Calculated properties

* interfacial O vacancy in the SiO2/Si(001) model 3, 0.1 Å into the amorphous SiO2 from interface 1, total charge 0, reaction: Si-Si + NH3 → Si-NH2 + H-Si: r2SCAN + transition-state theory with a kT/h prefactor (remark: one path at one site in one model; the bonds that change differ from those named; not checked against measurements) log10 of the forward rate constant (s⁻¹) from the ZPE-corrected barrier at 125 °C -7.2, log10 of the forward rate constant (s⁻¹) from the ZPE-corrected barrier at 400 °C 1.2, log10 of the backward rate constant in s⁻¹, including ZPE correction, at 125 °C -13.7, log10 of the backward rate constant in s⁻¹, including ZPE correction, at 400 °C -2.6